Calculated properties

formula & space group & expt. & method & formation energy [eV per atom] \\
\hline
ordered Rb0.25K0.5Na0.25Cl & No. 10 & - & rev-vdW-DF2 & -2.1 \\
Pb5S2Se3 & R3m & - & PET-OMAD-S (machine-learned potential) & -0.3 \\
Ni6SiSb & No. 123 & - & optB86b-vdW & -0.3 \\
gamma-cuprous bromide & No. 216 & formation enthalpy = -104.6 kJ/mol (sphalerite) & DFT (LDA) & -0.5 \\